Calculated properties

Within r²SCAN, Ta5Ti in P-6m2 is found to have a volume per atom of 18 A^3/atom.
A (110) slab of Hf2ZrIrN in Cmcm (film thickness 6.2 Å) was studied in r²SCAN+rVV10+SOC, where its E_vac − EF equals 3.1 eV.
Within PET-OMat-S (machine-learned potential), Sc6Se5 in C2/m is found to have a softest optical mode frequency at q = 0 (negative if unstable) of 62.97 cm-1.
MgZn5S5Te in P3m1 was studied in sX-LDA, where its computed maximum bandgap in the neighbourhood of the Fermi energy equals 0.905 eV and its computed HOMO-LUMO gap equals 0.905 eV.